DFT results

- barium tin oxide BaSnO$_{2}$ [No. 59]: MS0 E$_{form}$ -2.07 eV atom⁻¹
- Ba$_{2}$ZnAsSb [No. 11]: DFT-PBEsol E$_{form}$ -0.88 eV atom⁻¹
- intermetallic LaPd$_{4}$Ag$_{2}$ [No. 139], Au-for-Ag substitution (Au$_\text{Ag}$), 1 of 8 replaced: r2SCAN+D3(BJ)-ATM average DOS within approximately ±0.4 eV of the Fermi level 0.363 states/eV per atom
- iron rhodium selenide FeRh$_{2}$Se$_{4}$ [No. 2]: DFT-r2SCAN lattice constant a 3.726 Å, unit-cell parameter b 6.475 Å, unit-cell parameter c 6.648 Å
- manganese germanide Mn$_{5}$Ge [No. 65], (100) surface plane, thickness t = 3.7 Å: DFT-HSE06 (remark: doubtful) work function 4.02 eV
- Ta2W3S10 [Cm], sheet, 1 layer: HSE06+D3(BJ) work function 5.95 eV
- CdI2-type nickel dioxide, Se-for-O substitution (Se$_\text{O}$), 1 of 18 replaced: DD-r2SCANH calculated maximum bandgap in the neighbourhood of the Fermi energy 1.305 eV, calculated energy of the lowest unoccupied state relative to the highest occupied state 1.305 eV
- TiNi2Sn [Fm-3m], (110) surface, 8.5 Å film: DFT-PBEsol surface energy σ 1.64 J/m^2
- cesium actinium yttrium telluride Cs$_{4}$Ac$_{3}$YTe$_{8}$ [No. 12]: DFT-r2SCAN V/N 44.9 Å³/atom
- gamma′-TiCo$_{3}$: DFT-PBEsol average DOS within approximately ±0.4 eV of the Fermi level 1.271 states/eV per atom, spin polarization near E$_{F}$ -41.01 %, maximum site-projected spin moment 0.913 μ_B
- Nb$_{2}$Sb$_{12}$Te$_{21}$ [No. 148], dopants far apart: r2SCAN+rVV10 total magnetic moment per cell 4 μ_B, maximum site-projected spin moment 1.544 μ_B, pair interaction energy (negative = attractive) -0.128 eV
- intermetallic CoNi$_{2}$Al$_{4}$ [No. 12]: DFT-r2SCAN V/N 12.2 Å³/atom
- intermetallic HfMnPd$_{6}$ [No. 123], Pt-for-Pd substitution (Pt$_\text{Pd}$) (next to 4 Hf and 8 Pd), 1 of 24 replaced: WC average DOS within approximately ±0.4 eV of the Fermi level 0.728 states/eV per atom, spin polarization near E$_{F}$ 12.45 %, total magnetic moment per cell 16.81 μ_B, maximum site-projected spin moment 4.011 μ_B
- ScCrS3 [R-3], Ca substituting for Sc, 1 in 6: DFT-r2SCAN calculated maximum bandgap in the neighbourhood of the Fermi energy 1.183 eV, calculated energy of the lowest unoccupied state relative to the highest occupied state 0.000 eV
- Rb3RhH6 [Fm-3m], (110) surface, 9.1 Å film: HISS electron affinity χ 1.58 eV
- cesium rubidium zinc phosphide CsRbZn$_{2}$P$_{2}$ [No. 164], (11-20) surface plane, thickness t = 4.1 Å: DFT-r2SCAN electron affinity χ 1.26 eV
- CaSn2O3 [Pnma], sheet, 2 layers: rVV10 cleavage energy 0.43 J/m^2
- (110) intermetallic WRh$_{3}$Al$_{2}$ surface [No. 123], thickness t = 12.1 Å: DFT-HSE06 (remark: doubtful: it includes the strain energy of another functional's geometry) surface energy σ 2.46 J/m^2
- lanthanum yttrium sulfide (LaYS$_{3}$) [No. 11], (010) surface plane, thickness t = 11.9 Å: DFT-PBEsol valence band maximum below the vacuum level 5.17 eV
- (110) L21 MnPd$_{2}$In surface, thickness t = 4.5 Å: DFT-r2SCAN magnetization M 1.20 μB/atom
- SrZnOTe [No. 186]: SevenNet-0 (machine-learned potential) V/N 24.2 Å³/atom
- ZrSeTe [No. 8], nanosheet, layer count 2: r2SCAN+rVV10 average DOS within approximately ±0.2 eV of the Fermi level 0.128 states/eV per atom
- (100) intermetallic MnAuAg surface [No. 107], thickness t = 5.0 Å: HSEsol work function 3.98 eV
- (11-20) intermetallic AgCu$_{2}$ surface [No. 164], thickness t = 5.4 Å: DFT-r2SCAN surface energy σ 1.31 J/m^2
- Ta4V4Ga3Ge [P2/m]: DFT-r2SCAN ρ 11.10 g/cc, mean nearest-neighbour (NN) spacing 2.643 Å, lattice constant a 5.060 Å, unit-cell parameter b 4.966 Å, unit-cell parameter c 7.198 Å, lattice angle β of the conventional cell 90.31 degrees
- WSi$_{4}$C$_{5}$ [No. 156], Ga-for-Si substitution (Ga$_\text{Si}$) (site 2 of 4), 1 of 16 replaced: DFT-HSE06 (remark: doubtful: it includes the strain energy of another functional's geometry) energy of substitution 2.10 eV
- ruthenium copper oxide RuCu$_{2}$O$_{5}$ [No. 12], neutral Cu vacancy (V$_\text{Cu}$) (5-fold site), 32-site supercell, all Δμ = 0 relative to the elemental phases: SevenNet-0 (machine-learned potential) defect formation energy 1.10 eV
- intermetallic MgPtCu$_{4}$ [No. 216], neutral Cu-on-Mg antisite (Cu$_\text{Mg}$), 24-site supercell, all Δμ = 0 relative to the elemental phases: PET-OMat-S (machine-learned potential) defect formation energy 1.40 eV
- Zr2MoSi6 [C222], (001) surface, 20.0 Å film: DFT (LDA) average DOS within approximately ±0.2 eV of the Fermi level 0.402 states/eV per atom
- (100) intermetallic CaNi$_{2}$In$_{2}$ surface [No. 139], thickness t = 4.3 Å: DFT-r2SCAN average DOS within approximately ±0.2 eV of the Fermi level 0.685 states/eV per atom
- cesium iodide CsI$_{4}$ [No. 14], (001) surface plane, thickness t = 5.1 Å: DFT-HSE06 valence band maximum below the vacuum level 6.42 eV
- scandium niobate (ScNbO$_{4}$) [No. 12], (110) surface plane, thickness t = 11.1 Å: DFT-HSE06 surface energy σ 0.70 J/m^2